DFT results

At the DFT-PBE level, N-site S (SN) in willemite-II Si3N4 in I-43d (on 1 of 16 sublattice sites) (remark: doubtful) shows a net spin moment of the cell of 0.481 μB and a largest spin moment on one atom of 0.017 μB.
At the DFT-r2SCAN level, the (11-20) Si3GeSn2 surface in P3m1 (H-terminated 6.1 Å slab) shows a distance between the film's outermost nuclei other than H of 4.674 Å and a shortest distance between two atoms other than H of 2.363 Å.
According to DFT-PBE, the (010) intermetallic CsYAg8 surface in C2/m (d_slab = 4.7 Å) has a work function of 3.52 eV.
According to PBE+D3, a 2D sheet of LaCI in C2/m (layer count 1) (remark: doubtful: it includes the strain energy of another functional's geometry) has a formation energy of -1.03 eV/atom.
According to PBE+D3(BJ), the (11-20) AlB2P2As surface in P3m1 (d_slab = 8.7 Å) has an electron affinity of 4.61 eV.
At the rev-vdW-DF2 level, a sheet of HfZrSe2Te2 in C2/m (1 layer) (remark: doubtful) shows a density of states within about 0.2 eV of the Fermi level of 0.139 states/eV per atom.
At the DFT-r2SCAN level, a neutral Sb monovacancy (VSb) in AlInAsSb in R3m (-1.2% biaxial strain in the (0001) plane of the ordered structure, 28-atom supercell) shows a largest spin moment on one atom of 0.123 μB.
According to WC, a neutral In-on-B antisite defect (InB) (site 2 of 2) in GaInB2N4 in I-4 (vs. pure elements, 32 atoms/cell) (remark: doubtful: it includes the strain energy of another functional's geometry) has a formation energy of 6.23 eV.
At the DFT-PBE level, the (010) facet of ZrTa3C4 (zirconium tantalum carbide) in P21/m (d_slab = 8.0 Å) shows a density of states within about 0.2 eV of the Fermi level of 0.378 states/eV per atom.
At the PBE+D3(BJ) level, Sb4Se5S in Pmn21 shows a mean electron effective mass of 0.38 m_e.
At the vdW-DF-C09 level, the (010) facet of LaTaO4 (lanthanum tantalum oxide) in P2/c (d_slab = 17.0 Å) shows an electron affinity of 2.94 eV.
At the DFT-PBE level, LaY2BiSe4 (lanthanum yttrium bismuth selenide) in P4/mmm shows a formation energy of -1.36 eV/atom.
According to PBE+D3(BJ), a sheet of 1T-HfSe2 in P-3m1 (5 layers) has an electron affinity of 5.09 eV.
According to DFT-r2SCAN, SnGe2SiO8 in Pm has a hole mass (harmonic mean over directions) of 1.369 m_e.
According to DFT-PBE, a 2D sheet of Bi2Te3 (bismuth telluride) has an ionization energy of 5.43 eV.
At the DFT-PBE level, MgZnAl4O8 in I-4m2 shows a lattice constant a of 5.779 Å and a lattice constant c of 8.171 Å.
According to DFT-PBEsol, the (010) surface of GeSiO4 in Pc (10.2 Å film) has an ionization energy of 7.98 eV.
At the DFT (LDA) level, intermetallic Pt3Hg in Pm-3m shows a density of states within about 0.2 eV of the Fermi level of 1.016 states/eV per atom and a mean Fermi velocity of 3.783 10⁵ m/s.
At the DFT-PBE level, Cd4MgZnSe2Te4 in P3m1 (remark: doubtful: it includes the strain energy of another functional's geometry) shows an energy of mixing from Cd2ZnSeTe2 and Cd2MgSeTe2 in the P3m1 structure of -17.60 meV/atom.
According to PBE+D3, the (110) intermetallic MgAg2Al surface in Fm-3m (d_slab = 6.9 Å) (remark: doubtful: it includes the strain energy of another functional's geometry) has a surface energy of 1.22 J/m2.
According to DFT-PBE, InGa2Al3P2N4 in Cm has a volume of 15.0 Å³/atom.
According to r2SCAN+rVV10, a 2D sheet of Mo3SeS5 (remark: doubtful) has an ionization energy of 6.19 eV.
At the PBE+D3(BJ) level, HfZrTiSe6 (hafnium zirconium titanium selenide) in Cm shows a volume of 23.0 Å³/atom.
According to DFT-PBEsol, Zn3CdTe4 (zinc cadmium telluride) in P-43m (remark: doubtful: it includes the strain energy of another functional's geometry) has an energy of mixing from CdTe and ZnTe in the F-43m structure of 9.783 meV/atom.